First-principles data

Q: What does r2SCAN+rVV10 give for a short-circuited RuO2(100)/Hf0.5Zr0.5O2(001)/RuO2(100) capacitor with a polar Pca2_1 film and O-terminated electrodes (8 cation planes thick, ordered alloy, rutile RuO2 strained to fit the film, abrupt single-domain model, polarization counted from cubic fluorite, with 1 O added for each outermost cation at its top interface, polarized toward the top interface, at the interface that the polarization points toward) (remark: not checked against measurements; the film reconstructed here)?
A: The areal density of contacts from the film's O to the electrode's Ru is 7.6 per nm², the shortest length of contacts from the film's O to the electrode's Ru is 1.75 Å, the mean length of contacts from the film's O to the electrode's Ru is 1.82 Å, the areal density of contacts from the film's Hf to the electrode's O is 2.5 per nm², the shortest length of contacts from the film's Hf to the electrode's O is 2.16 Å and the mean length of contacts from the film's Hf to the electrode's O is 2.18 Å.